First-principles data

Ba2YSn2F11 in P32 was studied in r²SCAN, where its 5p-projected electron count per Ba site in the occupied bands equals 5.9, its Ba 5p-band center vs. VBM (occupied states) equals -10.87 eV, its 4d-projected electron count per Y site in the occupied bands equals 1.0, its Y 4d-band center vs. VBM (occupied states) equals -4.38 eV, its 5s-projected electron count per Sn site in the occupied bands equals 1.6 and its Sn 5s-band center vs. VBM (occupied states) equals -3.40 eV.